First-principles data

r²SCAN+rVV10 run on otherwise clean (110)-oriented GaP surface, reaction Cl* → Cl(g) (desorption of a radical) at a surface Ga atom, a neighbouring P bears nothing, 1.25 nm² cell finished: length of the Ga-Cl bond before it breaks = 2.17 angstrom